Within r2SCAN, Hf at the Σ13 symmetric tilt grain boundary of fcc Cu with boundary plane (320) and tilt axis [001] (substituting for Cu 1.3 Å from the boundary plane, one solute atom per 0.69 nm²) (remark: this method missed its lab check) is found to have a segregation energy relative to a substitutional site in bulk Cu (negative = favorable segregation) of -0.25 eV.